Sn4PbHgTeSSe4 (Cmmm) / LDA (remark: doubtful: it includes the strain energy of another functional's geometry) / mixing enthalpy with respect to Cmmm Pb2Sn4TeSSe4 and Cmmm Hg2Sn4TeSSe4 1.282 meV/atom